Compound	Symmetry	Method	Theoretical band gap [eV]
KInGa2Cl8	P-3m1	r²SCAN+rVV10	3.92